First-principles data

compound	space group	case	functional	remark	result	experimental value
cubic indium mononitride (InN)	F-43m, no. 216	-	PBEsol on HSE06 bands + SOC	doubtful	μ_p at 300 K (isotropic average) 98.10 cm²/Vs; hole mobility parallel to the applied stress at 300 K 98.10 cm²/Vs	InN (wurtzite, P63mc): hole mobility = 30 cm²/(V s) (300 K)
rhombohedral NaScS2	R3m, no. 160	-	PBEsol on HSE06 bands + SOC	-	μ_p at 300 K (isotropic average) 30.80 cm²/Vs; in-plane (ab) hole mobility at 300 K 43.09 cm²/Vs; hole mobility along the c axis at 300 K 6.244 cm²/Vs	-
rhombohedral AlBNAs	R3m, no. 160	(11-20) plane strained biaxially by -3%	PBEsol on HSE06 bands + SOC	doubtful	μ_p at 300 K (isotropic average) 305.2 cm²/Vs; ⟨μ_h⟩ in the strained plane (300 K) 290.0 cm²/Vs; μ_p normal to the strained plane at 300 K 335.6 cm²/Vs	-
rhombohedral TiSiC2	R3m, no. 160	under uniaxial strain of +0.5% in the [0001] direction	PBEsol on HSE06 bands + SOC	-	μ_p at 300 K (isotropic average) 45.37 cm²/Vs; hole mobility parallel to the applied stress at 300 K 67.08 cm²/Vs; mean hole mobility transverse to the applied stress at 300 K 34.51 cm²/Vs	-
tetragonal Si3Ge2Sn	I-4m2, no. 119	-	PBEsol on HSE06 bands + SOC	-	μ_p at 300 K (isotropic average) 4259 cm²/Vs; in-plane (ab) hole mobility at 300 K 4393 cm²/Vs; hole mobility along the c axis at 300 K 3991 cm²/Vs; hole mobility parallel to the applied stress at 300 K 3991 cm²/Vs; mean hole mobility transverse to the applied stress at 300 K 4393 cm²/Vs	-
half-Heusler TiIrSb	F-43m	-	PBEsol on HSE06 bands + SOC	-	μ_p at 300 K (isotropic average) 86.50 cm²/Vs; hole mobility parallel to the applied stress at 300 K 86.50 cm²/Vs; mean hole mobility transverse to the applied stress at 300 K 86.50 cm²/Vs	-
half-Heusler TaRuSb	-	under uniaxial strain of +2.4% in the [001] direction	PBEsol on HSE06 bands + SOC	-	μ_p at 300 K (isotropic average) 105.5 cm²/Vs; hole mobility parallel to the applied stress at 300 K 121.4 cm²/Vs; mean hole mobility transverse to the applied stress at 300 K 97.62 cm²/Vs	-
rhombohedral Y2CS	R3m, no. 160	(11-20) plane strained biaxially by -2.25%	PBEsol on HSE06 bands + SOC	doubtful	μ_p at 300 K (isotropic average) 88.16 cm²/Vs; ⟨μ_h⟩ in the strained plane (300 K) 115.1 cm²/Vs	-
rhombohedral Ti2Pt2PbSi	R3m, no. 160	-	PBEsol on HSE06 bands + SOC	-	μ_p at 300 K (isotropic average) 84.08 cm²/Vs; in-plane (ab) hole mobility at 300 K 122.7 cm²/Vs; hole mobility along the c axis at 300 K 6.928 cm²/Vs	-
half-Heusler TiPtGe	F-43m, no. 216	-	PBEsol on HSE06 bands + SOC	-	μ_p at 300 K (isotropic average) 85.59 cm²/Vs; ⟨μ_h⟩ in the strained plane (300 K) 85.59 cm²/Vs; μ_p normal to the strained plane at 300 K 85.59 cm²/Vs	-
InGa2AlP4	P-4m2	-	PBEsol on HSE06 bands + SOC	-	μ_p at 300 K (isotropic average) 183.4 cm²/Vs; in-plane (ab) hole mobility at 300 K 195.2 cm²/Vs; hole mobility along the c axis at 300 K 159.8 cm²/Vs	-
cubic HfAuAl	F-43m, no. 216	(001) plane strained biaxially by -0.5%	PBEsol on HSE06 bands + SOC	doubtful	μ_p at 300 K (isotropic average) 41.51 cm²/Vs; ⟨μ_h⟩ in the strained plane (300 K) 43.09 cm²/Vs; μ_p normal to the strained plane at 300 K 38.34 cm²/Vs	-
InGa2P3	P3m1	-1.6% biaxial strain in the (0001) plane	PBEsol on HSE06 bands + SOC	-	μ_p at 300 K (isotropic average) 216.3 cm²/Vs; ⟨μ_h⟩ in the strained plane (300 K) 291.7 cm²/Vs; μ_p normal to the strained plane at 300 K 65.56 cm²/Vs	-
rhombohedral B2AsSb	R3m, no. 160	-	PBEsol on HSE06 bands + SOC	doubtful	μ_p at 300 K (isotropic average) 3576 cm²/Vs; hole mobility along the c axis at 300 K 1385 cm²/Vs; μ_p normal to the strained plane at 300 K 1385 cm²/Vs	-
cubic TiPtSi	F-43m, no. 216	(110) plane strained biaxially by +2%	PBEsol on HSE06 bands + SOC	-	μ_p at 300 K (isotropic average) 114.5 cm²/Vs; ⟨μ_h⟩ in the strained plane (300 K) 72.82 cm²/Vs; μ_p normal to the strained plane at 300 K 197.8 cm²/Vs	-
TlYS2	R3m	-	PBEsol on HSE06 bands + SOC	-	μ_p at 300 K (isotropic average) 68.86 cm²/Vs; in-plane (ab) hole mobility at 300 K 53.05 cm²/Vs; hole mobility along the c axis at 300 K 100.5 cm²/Vs	-